transfer of the CH3C(CH2)(CH3)N ligand from adsorbed Mo(CH3C(CH2)(CH3)N) to the Mo(321) surface, giving Mo* and CH3C(CH2)(CH3)N* | optB88-vdW//rev-vdW-DF2 (remark: the same calculation in rev-vdW-DF2 missed its lab check; an earlier saddle may be higher) | activation barrier from the adsorbed reactant: 0.69 eV
dissociation of adsorbed SiF(CH3)2 into adsorbed Si(CH3)2 and F on Ir(111) | optB88-vdW//rev-vdW-DF2 (remark: the same calculation in rev-vdW-DF2 missed its lab check) | activation barrier from the adsorbed reactant: 1.35 eV
the reaction CHCHCO* → CCHCO* + H* on Ru(0001) | RPBE//rev-vdW-DF2 | activation barrier from the adsorbed reactant: 0.40 eV
(CH3)2NNH2(ads) → N(CH3)2(ads) + NH2(ads) on Rh(111) | optB88-vdW//rev-vdW-DF2 (remark: the same calculation in rev-vdW-DF2 missed its lab check) | activation barrier from the adsorbed reactant: 0.33 eV | energy of the transition state relative to the gas-phase reactant: -1.40 eV